{"formula": "CdZn4Se4Te", "sg": "Cm", "xc": "DFT (PBEsol)", "lattice constant a [angstrom]": 13.64, "b [angstrom]": 4.101, "c [angstrom]": 10.07, "mass per unit volume [g/cc]": 5.545, "mean nearest-neighbour distance [angstrom]": 2.473, "β angle of the conventional unit cell [degrees]": 119.6}
{"formula": "GaGeS", "sg": "C2/m, No. 12", "xc": "rVV10", "lattice constant a [angstrom]": 6.655, "b [angstrom]": 3.861, "c [angstrom]": 11.11, "mass per unit volume [g/cc]": 4.141, "mean nearest-neighbour distance [angstrom]": 2.421, "average bond length from S to its 3 closest atoms [angstrom]": 2.429}
{"formula": "Co2AuSn2", "sg": "P3m1", "case": "at 3 GPa", "xc": "DFT (r2SCAN)", "lattice constant a [angstrom]": 4.265, "c [angstrom]": 5.298, "mass per unit volume [g/cc]": 10.99, "mean nearest-neighbour distance [angstrom]": 2.557, "mean Co-site bond distance (CN = 11) [angstrom]": 2.702}
{"formula": "Ti4RuPd", "sg": "P4/mmm, No. 123", "case": "(001) biaxial strain, ε = -1%", "xc": "DFT (r2SCAN)", "lattice constant a [angstrom]": 3.048, "c [angstrom]": 9.916, "mass per unit volume [g/cc]": 7.192, "mean nearest-neighbour distance [angstrom]": 2.682, "shortest Ru–neighbor distance in the first coordination shell [angstrom]": 2.641, "maximum first-shell bond length around ruthenium [angstrom]": 2.641}